First-principles data

Crystal & Space group & Case & Method & Remark & Work function φ [eV] \\
\hline
LaY5Al4 & P4/mmm & (110) surface, 10.0 Å film & r2SCAN+rVV10 & - & 3.33 \\
(11$\bar{2}$0) Mg$_2$Pd$_3$Sn$_2$ surface & R3m, #160 & 4.5 Å film & HSE06 & - & 4.11 \\
(010) TiMo$_6$ surface & Fmmm, #69 & 11.1 Å film & N12 & - & 4.24 \\
Y2CuAl3 & Cm & (010) surface, 11.1 Å film & LDA & - & 4.01 \\
(010) ZrTaW$_2$C$_4$ surface & P2$_1$/m, #11 & 7.8 Å film & r²SCAN & - & 3.96 \\
(010) UFeSi surface & Pnma, #62 & 7.7 Å film & SOGGA & - & 4.17 \\
(100) Y$_2$ScGe$_2$ surface & P4/mbm, #127 & 10.9 Å film & HISS & - & 3.03 \\
(001) TaNb$_2$Mo$_3$ surface & Pmma, #51 & 9.6 Å film & HSE06 & - & 3.69 \\
(100) CoGaGe surface & P4/nmm, #129 & 9.8 Å film & LDA & - & 4.90 \\
(10$\bar{1}$0) La$_3$AgAl$_3$Ge$_2$ surface & P$\bar{6}$2m, #189 & 18.9 Å film & PBEsol & - & 2.51 \\
(100) TiNb$_4$ surface & C2/m, #12 & 13.4 Å film & HSE06 & - & 3.55 \\
VO & P4/nmm & (100) surface, 12.6 Å film & HISS & - & 3.00 \\
(11$\bar{2}$0) ZrAgAl surface & P6$_3$/mmc, #194 & 6.8 Å film & r²SCAN & - & 4.44 \\
(11$\bar{2}$0) TiMoC surface & R3m, #160 & 7.5 Å film & r²SCAN & - & 3.31 \\
(001) V$_3$SiC surface & Pnma, #62 & 11.1 Å film & PBEsol & doubtful: the k-mesh, or the interpolation on it, may be too coarse & 4.28 \\
(11$\bar{2}$0) La$_2$AgSi$_3$ surface & P$\bar{6}$m2, #187 & 4.2 Å film & HSE06 & - & 3.37 \\
(001) Ti$_3$MoPt surface & Cmcm, #63 & 8.8 Å film & HSE06 & - & 4.52 \\
PtNb$_2$Se$_6$ & C2/m, #12 & 2D sheet, 2 layers & HSE06+D3(BJ) & doubtful & 5.24 \\
(10$\bar{1}$0) LiZrSe$_2$ surface & P$\bar{3}$m1, #164 & 9.6 Å film & mBEEF & - & 4.66 \\
CaLa$_2$Pd & - & (100) surface slab, about 11 Å thick (on the ordered crystal's own axes) & HSE12s & doubtful: this k-mesh is coarse for a metal & 2.74 \\
(100) SrPdAuSn$_2$ surface & P4/nmm, #129 & 7.0 Å film & LDA & - & 3.69 \\
VRu & - & (110) film, about 8 Å thick, with Mn for the outermost Ru & r²SCAN & doubtful & 4.47 \\
(101) FeAuZn surface & P4/nmm, #129 & 11.3 Å film & r²SCAN & - & 4.32 \\
AuNiBi2 & P-3m1 & (10-10) surface, 15.0 Å film & PBEsol & - & 4.17 \\
WCuAl & P3112 & (0001) surface, 4.2 Å film & PBEsol & - & 4.65 \\
(010) FeCoSi surface & Pnma, #62 & 3.7 Å film & vdW-DF2 & - & 5.01 \\
Ta4AuC2As & P-6m2 & (11-20) surface, 8.1 Å film & r2SCAN+SOC & - & 4.20 \\
(110) Ru$_3$PtGeSi$_3$ surface & P4mm, #99 & 10.6 Å film & HSE06 & - & 4.89 \\
(10$\bar{1}$0) TiFeP surface & P$\bar{6}$2m, #189 & 5.1 Å film & optB86b-vdW+SOC & - & 3.78 \\
(110) VMn$_2$Zn surface & P4/mmm, #123 & 4.1 Å film & LDA & doubtful & 4.53 \\
SrCaRhGa & - & (11$\bar{2}$0) surface slab, about 11 Å thick (on the ordered crystal's own axes), with Al for the outermost Ga & BEEF-vdW & - & 3.26 \\
In2AlSb3 & Cm & (010) surface, 11.5 Å film & HSE06 & - & 4.41 \\